Calculated properties

formula; system; functional; remark; smallest interatomic distance between non-bonded adsorbate Si and surface F atoms [angstrom]; largest change in Si–H bond distance upon adsorption [angstrom]
SiH2 adsorbate on a fluorinated α-Al2O3(0001) slab, 15.3 bridging F atoms/nm²; molecular adsorption, coverage 0.73 nm⁻²; r2SCAN+rVV10; at best metastable, as a reacted form is lower in r2SCAN+rVV10; 2.46; -0.001